one H2S molecule on free-standing graphene with a six-atom hole (one ring), in its physisorption well
functional: rev-vdW-DF2 on r2SCAN+rVV10 geometries
remark: the molecule can also react with the sheet
size of the largest atomic magnetic moment antiparallel to the main moment, integrated over its PAW sphere: 0.51 Bohr magnetons
magnitude of the largest atomic moment in its PAW sphere: 0.51 Bohr magnetons